Calculated properties

With HSE06-D3(BJ)//r²SCAN+rVV10, we obtain for the etch step (*Ge)(*GeH)2Ge• + ClF3(g) → (*Ge)(*GeH)2GeF + ClF2(g) (the dangling bond taking F from ClF3) on H-terminated Ge(110) (one H per surface Ge atom) (1.36 nm² surface cell) (remark: this method missed its lab check on barriers; a structure isn't fully relaxed; no saddle was found; other bonds change too; semilocal DFT tends to lower or remove radicals' barriers) an overall reaction barrier, taken as the greatest climb from any state to a later one on the energy profile including desorption of 2.09 eV.
With r²SCAN molecular dynamics, we obtain for one impact of a neutral 50 eV Ar atom on F-bearing amorphous SiO2, rearranged (at the instant of maximum force on the projectile, normal incidence onto a 0 K slab, aimed 0.1 Å from the highest Si, flight line 0.89 Å from F (0.8 Å above the top) and 0.10 Å from Si (0.4 Å below the top)) (remark: one trajectory, not a mean; a learned potential made the glass) a net force on the projectile of 42.6 eV/Å, a projectile–nearest Si distance of 1.54 angstrom, a projectile depth below the topmost host atom (negative if above) of -0.89 angstrom and an Ek(projectile) of 11.44 eV.
With DFT (r2SCAN), we obtain for As_Al near the Al2O3/In0.5Ga0.5As(001) heterointerface on the cation-terminated face (3.2 Å into the amorphous Al2O3 from interface 1, the upper cation-terminated (001) face of In0.5Ga0.5As against Al2O3, at a site bonded to 4 O) (remark: one site in one model; one charge is only metastable; the same calculation in HSE06 missed its lab check) an E(+2/+1) − EV, with EV of In0.5Ga0.5As of 0.60 eV.
Calculations on the second transition state in the aqueous cleavage of the Si-O bond of SiF3-OSn(OH)3 (a cluster model of a silicate of Sn) by water (helped by H3PO4) (3 further explicit waters, etchant at 1 mol/L, associative path; at this point: H transfer) with B3LYP-D4/C-PCM yield a Si–O distance to the leaving group of 1.618 angstrom and a magnitude of the imaginary vibrational frequency of 330 cm-1.
Calculations on an O atom (bonded to 4 Zn; 3.38 Å from the defect) at interstitial H (charge +1; as a hydroxyl; nearest metals Zn at 2.4 Å, Zn at 2.4 Å, Zn at 2.5 Å, Zn at 2.6 Å and Zn at 2.8 Å) in non-crystalline Ga-Zn oxide of metal composition Ga:Zn = 1:5 with LAK on r²SCAN geometries (remark: such values missed their lab check; a learned potential made the glass; includes a lasting rearrangement of the glass; the sign means little, as η is near 1) yield a ¹⁷O QCC (C_Q) of -1.03 MHz.
With DFT (r2SCAN), we obtain for the recoil ejection of O from the surface of amino-functionalized m-HfO2(001) with bridging NH2 at 3.8 per nm² and bridging OH at 3.8 per nm² (1.06 nm² slab at 0 K, O launched along the outward normal from 2.63 Å below the top atom, 3 bonds to substrate Hf) (remark: not checked against measurements) an E_removal (neutral O to infinite separation, unrelaxed) of 9.88 eV.
Calculations on the dissociation of adsorbed CH3CH2OH into adsorbed CH3CH2O and H on CO-precovered Ru(0001) (9.8 CO per nm²) (surface cell area 1.02 nm²) with r²SCAN+rVV10//rev-vdW-DF2 (remark: the same calculation in rev-vdW-DF2 missed its lab check on clean surfaces' barriers; the barrier may be too high, as the path starts above the reactants' lowest state) yield a forward activation barrier from the adsorbed reactant of 1.13 eV, an Ea,rev (from separately adsorbed products) of 1.54 eV and a difference in gas-referenced transition-state energy between the covered and clean surfaces (covered − clean) of 0.11 eV.
With r²SCAN on r²SCAN+rVV10 geometries, we obtain for an F atom (bonded to H, and to Zr of the surface; donating an H bond to O) of intact adsorbed HF on bare monoclinic ZrO2(-111) (coverage 0.75 per nm²) (remark: at best metastable, as a reacted form is lower) an initial-state Bader charge of F (no core hole) of -0.81 e, a QTAIM charge of F in the presence of the core hole, including the hole's charge of -0.02 e and an adsorbate's uptake of Bader electrons in response to core ionisation (overstates the charge transfer) of 0.21.
With r²SCAN on HSE06 geometries, we obtain for a C interstitial neighboring Ga on the Si site (C(i)–Ga(Si)) in 4H-SiC in P63mc, hexagonal (4H polytype, charge 0, spin 1/2, on the quasi-cubic site of Si, about Cs symmetry, nucleus: Si with 4 C at 1.86 to 1.90 Å, 3.27 Å from the atom with the most spin, mean of 2 alike) a ∫(ρ↑ − ρ↓) dV over the atom's Voronoi cell of 0.006 electrons.
With PBEsol with a finer k-mesh on r²SCAN+rVV10 geometries, we obtain for a shorted capacitor of polar (Pca21) Hf0.5Zr0.5O2 (001) between Mo(110) electrodes (8 cation planes thick, ordered alloy, bcc Mo strained to fit the film, abrupt single-domain model, polarization counted from cubic fluorite, with 1/2 N added for each outermost cation at its top interface, at the bottom electrode) (remark: the same calculation in r2SCAN+rVV10 missed its lab check; includes any change in the interface's bonding) a change in electron Schottky barrier height on polarization reversal (P away from minus toward the electrode) of -0.03 eV.
Calculations on the decomposition of surface-bound SiH2Cl2 to surface-bound SiHCl2 and H on Si-terminated IrSi(011) (b < a < c) bearing an Si precoverage of 7.6 per nm² (surface cell area 1.57 nm²) with optB88-vdW//rev-vdW-DF2 (remark: not checked against measurements; a pose with a barely broken bond is lower; an adsorbed state may be short-lived) yield a reaction energy with each species adsorbed separately of -0.99 eV.
With r²SCAN+rVV10, we obtain for Er on the Mg site (Er(Mg)) in ordered Mg0.5Zn0.5Se in P-4m2, tetragonal (atomically ordered alloy) a Q_Bader(Er), q = +1 of 1.87 e.